DFT (r2SCAN) gives a Ga atom (neighbours O at 1.95, 1.99 and 2.02 Å; H at 1.56 and 1.85 Å; nearest metal Ga at 2.94 Å; 1.56 Å from the defect) at an O vacancy holding two H (charge 0; as two H on metals; the missing O was bonded to 1 Ga and 2 Zn; nearest metals Ga at 1.8 Å, Zn at 2.0 Å, Zn at 2.8 Å, In at 2.9 Å and Ga at 3.7 Å) in underdense amorphous InGaZnO4 of density 4.75 g/cm³ (remark: not checked against measurements; a learned potential made the glass; with the core hole its sign may differ) an initial-state gallium 1s core-electron binding energy minus its mean value in the film without defects of 0.19 eV and a change in the atom's initial-state Ga 1s binding energy on introducing the defect of -0.20 eV. r2SCAN with semicore states predicts that a Ga atom (bonded to 5 O at 1.83 to 2.00 Å) in amorphous In-Ga-Zn oxide (In:Ga:Zn = 2:2:1) (defect-free, quenched sample 3) (remark: such values missed their lab check; a learned potential made the glass) has a ⁷¹Ga NMR quadrupolar coupling parameter C_Q of -9.1 MHz. r2SCAN+rVV10 gives dicobalt hexacarbonyl tert-butylacetylene adsorbed on W(110), with half a layer of O in threefold hollows (2×1) (coverage 0.59 per nm², intact) (remark: a bond of the surface opens) a net charge of the adsorbed species by Bader partitioning of -2.23 e and an adsorbate-induced work function change of -0.15 eV. ωB97M-V//ωB97X-D3(BJ) predicts that the gas-phase dissociation TiCl2(NH2)⁻ → TiCl(NH2)⁻ + Cl (remark: not checked against measurements) has a fragmentation energy at 0 K of 5.22 eV. transition-state theory on rev-vdW-DF2//r2SCAN+rVV10 gives the etch step *NH + HF(g) → F (on 1 Ti) + *NH-H (HF splitting its H-F bond; once the site has reacted with 1 HF) on clean (100) surface of TiN (1.16 nm² cell) (remark: not checked against measurements; a barrierless path may exist; a higher saddle may lie on the way) a common logarithm of the reaction frequency per free site in s⁻¹ at 250 °C, gas supplied at 1 Torr of 3.8, a common logarithm of the reaction frequency per free site in s⁻¹ at 600 °C, gas supplied at 1 Torr of 3.4, a log10 of the rate constant (s⁻¹) from the adsorbed state at 25 °C of -3.1, a log10 of the rate constant (s⁻¹) from the adsorbed state at 250 °C of 3.9 and a log10 of the rate constant (s⁻¹) from the adsorbed state at 600 °C of 7.7. rev-vdW-DF2 gives the decomposition of surface-bound HCOOH to surface-bound HCOO and hydrogen adatom on Ru(0001) (remark: not checked against measurements) a reaction energy with each species adsorbed separately of -1.07 eV. LAK + a wind-force scattering model gives the hop of a host Pt atom into an adjacent Pt vacancy in Pt2Al3 [P-3m1] (4.23 Å jump with fractional vector 0.33, 0.67, 0.67) (remark: the same calculation in r2SCAN missed its lab check; its sign is often wrong in transition metals; the jump passes through an intermediate minimum) a K (= Z*_w·ρ, j ∥ jump direction, negative along the electron flow) of -341 uOhm cm. harmonic transition-state theory on optB88-vdW//rev-vdW-DF2 gives MoO2Cl2* → MoO2Cl* + Cl* on Mo(110) precovered with 10.7 NH/nm² (1.12 nm² cell) (remark: the same calculation in rev-vdW-DF2 missed its lab check on clean surfaces' barriers; the layer rearranges into a higher form than its reference, and a lower one may exist; only an estimate, as no saddle converged; may be too fast, as any rise to the separated fragments isn't counted) a log10(k_f/s⁻¹) at 200 °C of 4.1, a log10(k_f/s⁻¹) at 300 °C of 5.7, a log10(k_f/s⁻¹) at 400 °C of 6.9 and a log₁₀ of the reaction probability per gas-surface collision at 300 °C, without blocking by the layer of 0.0. DFT (LDA) predicts that hexagonal wurtzite Al0.75Sc0.25N with a cation-site Ti fraction of 8.33% and an anion-site C fraction of 8.33% (stress-free, one quasi-random Al32Sc12Ti4C4N44 cell) (remark: not checked against measurements) has a cell length a of 3.246 angstrom and a c lattice parameter of 4.881 angstrom. PBEsol + harmonic transition-state theory on rescaled r2SCAN geometries and vibrations gives N(i) diffusion in Hf (hafnium) [P63/mmc] (in the slowest direction, nearly isotropic) (remark: the same calculation in r2SCAN missed its lab check on diffusivities) a log₁₀ D (D in m²/s) at 100 °C of -43.6, a log₁₀ D (D in m²/s) at 400 °C of -26.9, a log₁₀ D (D in m²/s) at 800 °C of -19.1, an effective activation energy of diffusivity, −k_B d(ln D)/d(1/T), at 400 °C of 2.78 eV and a log10 of the diffusion pre-exponential factor D_0 (m²/s) at 400 °C of -6.1. r2SCAN + a Boltzmann size-effect model gives hcp magnesium ((10-10) top surface, current along [-12-10], single crystal with fully diffuse surfaces) a ρ_film (5 nm, 295 K) of 11.8 uOhm cm, a ρ_film (10 nm, 295 K) of 8.59 uOhm cm and a ρ_film (20 nm, 295 K) of 6.62 uOhm cm. r2SCAN+rVV10 gives initially clean monoclinic HfO2(-111) with 3.1 O per nm² each replaced by 2 F (1.31 nm² cell) a back bonds broken per computational cell of 0.0.